Computed values

formula & symmetry & system & theory & phonon frequency below which 50% of the heat is carried for a grain size of 100 nm [1/cm] & phonon frequency below which 90% of the heat is carried for a grain size of 100 nm [1/cm] \\
\hline
tin monosulfide (SnS) & P-1 & at 300 K & r2SCAN+rVV10 & 42 & 186 \\
La$_{2}$CrO$_{2}$Se$_{2}$ & P-1 & at 300 K & DFT-r2SCAN & 72 & 355 \\
GaCr$_{4}$Se$_{8}$ & F-43m & at 600 K & DFT-r2SCAN & 48 & 109 \\
MgPt$_{3}$O$_{6}$ & Cmmm & at 300 K & DFT-r2SCAN & 109 & 248 \\
CaGe2O5 & Pbam & at 600 K & DFT-r2SCAN & 90 & 317 \\
TlSbO2 & C2/c & at 300 K & r2SCAN+rVV10 & 41 & 365 \\
ordered SnSe$_{0.25}$S$_{0.75}$ & Pm & at 300 K & r2SCAN+rVV10 & 49 & 111 \\
AuGaO2 & R-3m & at 600 K & DFT-r2SCAN & 100 & 300 \\
ZrTeS2 & P21/m & at 300 K & r2SCAN+rVV10 & 65 & 191 \\
Cs$_{2}$HfS$_{3}$ & Cmcm & at 300 K & r2SCAN+rVV10 & 63 & 304 \\
honeycomb layered Na$_{3}$Co$_{2}$SbO$_{6}$ & - & at 300 K & r2SCAN+U & 104 & 231 \\
RhBO3 & R-3c & at 300 K & DFT-r2SCAN & 154 & 284 \\
fergusonite-type europium orthotantalate & - & at 600 K & DFT-r2SCAN & 81 & 404 \\
thulium pentaphosphide (TmP$_{5}$) & P2$_{1}$/m & at 600 K & DFT-r2SCAN & 67 & 168 \\
MgNi3F8 & R-3m & at 300 K & r2SCAN+U+rVV10 & 102 & 240 \\
Ti2Ru3As2 & R3m & at 300 K & DFT-r2SCAN & 112 & 195 \\
CuInGeS$_{4}$ & I-4 & at 300 K & DFT-r2SCAN & 50 & 71 \\
Ba$_{2}$MnHfSe$_{5}$ & Cmc2$_{1}$ & at 600 K & r2SCAN+rVV10 & 35 & 92 \\
CuGa5Se8 & P-42m & at 300 K & DFT-r2SCAN & 49 & 92 \\
cobalt sulfarsenide (CoAsS) & Pmn2$_{1}$ & at 300 K & DFT-r2SCAN & 136 & 257 \\
BaMn(AsO$_{4}$)$_{2}$ & C2/m & at 600 K & r2SCAN+U & 167 & 493 \\
ordered Mg$_{0.875}$Cd$_{0.0625}$Zn$_{0.0625}$O & Pmmm & at 600 K & DFT-r2SCAN & 118 & 361 \\
Ba2Fe2OSe2F2 & I4/mmm & at 300 K & DFT-r2SCAN & 74 & 213 \\
inverse spinel MgGa2O4 & Imma & at 300 K & DFT-r2SCAN & 117 & 304 \\
Gd$_{2}$NBr$_{3}$ & P-1 & at 300 K & r2SCAN+rVV10 & 31 & 450 \\
SrMn(BO$_{3}$)$_{2}$ & R-3 & at 600 K & r2SCAN+U & 93 & 377 \\
AgCu$_{2}$VSe$_{4}$ & P-42m & at 600 K & DFT-r2SCAN & 31 & 68 \\
Ca$_{3}$IrO$_{6}$ & R-3 & at 600 K & DFT-r2SCAN & 64 & 188 \\
ZrWO4 & I41/amd & at 600 K & r2SCAN+U & 137 & 430 \\
SiSeS & Ima2 & at 300 K & r2SCAN+rVV10 & 80 & 256 \\
Y2MgZrO6 & P21/c & at 600 K & DFT-r2SCAN & 74 & 344 \\
Mn$_{2}$Si(P$_{2}$O$_{7}$)$_{2}$ & C2/c & at 300 K & r2SCAN+U & 77 & 419 \\